DFT results

We ran optB88-vdW//rev-vdW-DF2 on H elimination from cyclo[CH₂CHCHCHCH₂CHCHCH]* to give cyclo[CH₂CHCHCHCHCHCHCH]* + H* on the Si-terminated (011) face of PtSi (b < a < c) (remark: the same calculation in rev-vdW-DF2 missed its lab check) and found that its activation barrier from the adsorbed reactant is 0.85 eV.